With MACE-MPA-0 (machine-learned potential), we obtain for TaNb3N4 (Imm2) (+1.2% biaxial strain in the (001) plane) a cell volume per atom of 11 Å3/atom.